DFT results

0.5 ML O(3-fold hollow)/Mo(110)-(2×1), C atom (bonded to 3 H and C; 3.8 Å above the adsorbate-free surface's top heavy atom) of intact adsorbed acetylacetone (enol), adsorbate coverage of 0.89 per nm² by r²SCAN on r²SCAN+rVV10 geometries (remark: at best metastable, as a reacted form is lower; the hole is probably overscreened in this small cell) -> final-state Bader charge of C, including the core-hole charge -1.11 e, Bader electrons gained by the adsorbate upon core-hole creation (overestimates the charge transfer) 0.72
fluorinated (111) surface of cubic bixbyite Y2O3 with 3.1 bridging F atoms per nm², surface O atom (bonded to 4 Y; 1.8 Å below the surface's top heavy atom; one of 12 alike) by r²SCAN on r²SCAN+rVV10 geometries -> Bader charge on O in the ground state -1.46 e, final-state Bader charge of O, including the core-hole charge -0.87 e, max–min spread in initial-state O 1s chemical shifts among like atoms 0.46 eV
amorphous SiO2 surface bearing 4.1 OH groups per nm², reaction O-H* + HfCp(OMe)3 → O-Hf(C5H5)(OMe)2* + MeOH (HfCp(OMe)3 = (cyclopentadienyl)trimethoxohafnium) at a full inhibitor layer of acetic acid (bound by AcOH + OH* → C2H3O2* + H2O; 3.4 per nm²), 1.45 nm² supercell, gas pressure 10 Pa by transition-state theory on rev-vdW-DF2//r²SCAN+rVV10 (remark: not checked against measurements; one patch of a glass that a learned potential made; the slab has a lower form; with estimated vibrations) -> Arrhenius activation energy of the reaction from the adsorbed state at 250 °C 0.51 eV, decadic logarithm of the rate coefficient in s⁻¹ for reaction out of the adsorbed state at 250 °C 8.2, log10 of the back-reaction rate constant in s⁻¹ at 250 °C 10.8, lg of the reactive collision probability at the surface at 250 °C -9.4
CHCHC(CHC)CHC on Ni(111) by r²SCAN+rVV10//rev-vdW-DF2 (remark: the same calculation in rev-vdW-DF2 missed its lab check) -> formation energy with CH4(g) and H2(g) as reference states 9.00 eV
PdSi (palladium monosilicide) [Pnma], missing Si atom by r²SCAN + dilute-defect thermodynamics (remark: this method missed its lab check on diffusion in compounds) -> apparent defect formation energy at 300 °C, stoichiometric composition 0.81 eV, Arrhenius formation energy at 300 °C in Pd-rich material (0.2 at.% excess Pd) 0.00 eV, Arrhenius formation energy at 300 °C in Si-rich material (0.2 at.% excess Si) 1.54 eV
otherwise H-covered Ge(110), reaction SiH2Cl* → SiH* + HCl(g) (elimination from an adsorbed fragment; the group's Cl leaves with one of its own H atoms) at two bonded surface atoms (Ge-SiH2Cl and Ge-H), 1.36 nm² cell by transition-state theory on r²SCAN+rVV10 (remark: not checked against measurements; the products lie above the transition state) -> lg(k/s⁻¹) at 300 °C -8.9, lg(k/s⁻¹) at 400 °C -5.6, lg(k/s⁻¹) at 500 °C -3.2
InGaZnO4 (IGZO) [P2/m], Co substituting for Ga, cation-ordered structure, total magnetic moment 3 μB for q = +1 and 4 μB for q = 0 by DD-r²SCAN (remark: the spin is unsure; such values missed their lab check) -> Eem for electron capture at q = +1 (vertical, if radiative) 2.44 eV, Franck-Condon photoionization energy for hole release from charge +1 1.64 eV
cleavage of the Si-N bond in Si(NH2)2F-NHSiH3 (a Si3N4 model cluster) by aqueous F⁻, associative pathway, 3 additional explicit waters, etchant concentration 1 mol/L by LC-ωPBE-D3(BJ)/SMD//B3LYP-D4 (remark: this method missed its lab check) -> G(INT3, adduct) − G(separated reactants) at 25 °C 36.9 kJ/mol, G(TS4) − G(separated reactants) for H transfer at 25 °C 53.0 kJ/mol, ΔG of adduct intermediate IM4 with respect to the separate reactants at 25 °C 53.7 kJ/mol, free-energy difference at 25 °C (fifth transition state, with Si–N cleavage, minus separated reactants) 71.2 kJ/mol, ΔGPC relative to isolated reactants (T = 25 °C) -3.1 kJ/mol
wurtzite zinc oxide [P6_3mc], complex of a missing Zn atom and Si substituting for Zn, net charge 0 e by r2SCAN meta-GGA -> q_Bader(O) for one atom 3.2 Å from the defect center -1.49 e, average Bader charge of 2 Zn atoms 3.6 Å from the defect center 1.27 e, q_Bader(O) for one atom 3.6 Å from the defect center -1.24 e, average Bader charge of 2 Zn atoms 4.2 Å from the defect center 1.27 e, average Bader charge of 3 Zn atoms 4.3 Å from the defect center 1.27 e
gaseous GeF4(NMe3)⁻, doublet, anion of: tetrafluoro(trimethylamine)germanium by ωB97X-D3(BJ) -> θ_max(F–Ge–N) 176 degrees
GaN (10-10) surface, otherwise clean, reaction CH3* + H* → CH2* + H2(g) (elimination from an adsorbed fragment; the group's H leaves with the other site's H) at two bonded surface atoms (Ga-CH3 and N-H), 1.32 nm² surface cell by r²SCAN+rVV10 (remark: not checked against measurements; other bonds change too) -> reverse barrier height with respect to the products in their adsorbed state 1.88 eV
pristine Ru(0001), (1-ethyl-1,4-cyclohexadiene)(ethylbenzene)ruthenium adsorbed on a full inhibitor layer of butanethiol (bound by BuSH → C4H9S* + ½ H2; 5.7 per nm²), 1.57 nm² supercell, gas pressure 10 Pa by transition-state theory on r²SCAN+rVV10 (remark: not checked against measurements; with estimated vibrations) -> log10 θeq of the intact molecule at 250 °C, neglecting reactions -10.5
diamond cubic silicon [Fd-3m], complex of a N interstitial and substitutional S, charge +1, atom: N with 3 Si at 1.71 to 1.76 Å, part of the defect by PBEsol ΔSCF on r²SCAN geometries (remark: such values missed their lab check; one k-point can split like atoms by about 0.3 eV) -> N 1s core-level shift with respect to N_Si in the -1 charge state -0.14 eV
Mo native oxide, modeled as a-MoO3 with 4.1 OH/nm², reaction OH* + AcOH → OAc* + H2O (AcOH = acetic acid), 1.46 nm² supercell, gas pressure 10 Pa by transition-state theory on HSE06-D3(BJ)//r²SCAN+rVV10 (remark: not checked against measurements; one patch of a glass that a learned potential made) -> Arrhenius activation energy for product desorption into the gas phase at 250 °C 0.40 eV, log10 k_des (k_des in s⁻¹) for the gaseous product at 250 °C 12.7
amorphous In-Ga oxide (In:Ga = 1:2), In atom (bonded to 6 O; 3.93 Å from the defect) at an O vacancy (charge 0; the missing O was bonded to 1 In and 2 Ga; nearest metals Ga at 1.6 Å, Ga at 1.7 Å, In at 2.2 Å, In at 3.3 Å and Ga at 3.5 Å) by r2SCAN meta-GGA (remark: not checked against measurements; a learned potential made the glass; with the core hole its sign may differ) -> initial-state chemical shift of the In 1s binding energy from its mean in the defect-free film -0.53 eV, ΔEB(In 1s, initial state) with respect to the same site in the defect-free cell -0.03 eV
substitutional Pd on one Al site 5.8 Å below the Al-terminated RuAl(100) surface by BEEF-vdW on rescaled rev-vdW-DF2 geometries (remark: the same calculation in rev-vdW-DF2 missed its lab check on pure metals) -> substitution energy of Pd for Al relative to bulk Pd and bulk Al 2.40 eV